Calculations on CoMo2Si2 [C2/m] with MS1 yield a density of states within about 0.2 eV of the Fermi level of 0.618 states/eV per atom.
Calculations on Sc<sub>2</sub>Ti<sub>3</sub>N<sub>4</sub> [P-3m1, #164] with optPBE-vdW yield a density of states within about 0.2 eV of the Fermi level of 0.478 states/eV per atom.
With GAM, we obtain for ZnPd<sub>2</sub>In [P4/mmm, #123] a density of states within about 0.2 eV of the Fermi level of 0.402 states/eV per atom, a mean Fermi velocity of 7.677 10⁵ m/s, a shear modulus (Hill average) of 40.73 GPa, a Young's modulus (Hill average) of 108.5 GPa, an energy relative to the Fm-3m structure of -0.49 meV/atom and a Poisson's ratio (Hill average) of 0.332.
Calculations on HfVSi [P4/nmm] with LAK yield a density of states within about 0.2 eV of the Fermi level of 0.384 states/eV per atom.